crystal	space group	method	remark	energy of formation [eV per atom]
TaCo2	Cmmm, #65	PBEsol	-	-0.27
Os2AlInO8	P-1, #2	rev-vdW-DF2	doubtful: it includes the strain energy of another functional's geometry	-1.63
Ag10PtAu	Fmmm, #69	LDA	doubtful: it includes the strain energy of another functional's geometry	0.02
BaMg2AgZn	I4mm	vdW-DF	-	-0.29
BaAg2SiS4	I-42m, #121	PET-OMat-S+D3(BJ) (machine-learned potential)	-	-1.00
CdPb2SnTe4	P2/m, #10	PET-MAD-S 1.6 (machine-learned potential)	-	-0.43
MgAgAs-type ErPtSb	-	PBEsol	-	-1.13
CsIn2NbTe4	I-42m, #121	LAK	doubtful: it includes the strain energy of another functional's geometry	-0.58
PbLaAgSeTe2	Cmcm, #63	BLYP	-	-0.91
WSnS4	P-6m2, #187	rVV10	-	-0.45
IrAlS	Pmn2_1, #31	PET-OMat-S (machine-learned potential)	-	-0.51
Ni2Si3	P6_3/mmc, #194	HSE06	doubtful: it includes the strain energy of another functional's geometry	-0.40
K2ZnCdSTe2	Cm, #8	TM	doubtful: it includes the strain energy of another functional's geometry	-0.80
MgBi4O8	P-1, #2	PBEsol	-	-1.34
Zn2Ga2O5	R3m	MACE-MPA-0+D3(BJ) (machine-learned potential)	-	-1.82
Cu2GaAlTe4	I-4, #82	LDA	-	-0.26
CaLuRh2	P4/mmm, #123	PBEsol	-	-0.61
Y2GaSi2	Immm	r2SCAN+D3(BJ)-ATM	-	-0.79
ordered Hg0.4Zn0.6S	R3m, #160	LDA	doubtful: it includes the strain energy of another functional's geometry	-0.58
CuAg2SbTe4	Cmmm	LDA	doubtful: it includes the strain energy of another functional's geometry	0.01
Y2FeZnC	P4/mmm	HSE06	-	-0.12
MnFe2Al2In	I4/mmm, #139	LDA	doubtful: it includes the strain energy of another functional's geometry	-0.09
Ti4RhPd	P4/mmm, #123	HSE06	-	-0.64
In3Ga2As4P	Cm, #8	SCAN+rVV10	doubtful: the cell isn't fully relaxed	-0.31
SrHfPt2	P4/mmm, #123	PBEsol	-	-0.88
TaTiSi	I4/mmm, #139	MS0	-	-0.44
ordered In0.5Al0.5Se	P-1, #2	PBEsol	-	-0.63
RbAgAu2Se2	C2/m, #12	r2SCAN	-	-0.52
Mg2Sc2S2Se3	P-3m1, #164	r2SCAN+D3(BJ)-ATM	-	-1.66
WTe2O8	P-3m1, #164	r2SCAN+rVV10	-	-1.15
K2SnHfTe2Se2	P2/m, #10	mBEEF	-	-1.00
MgScPt	Cmcm, #63	MACE-MPA-0 (machine-learned potential)	-	-0.89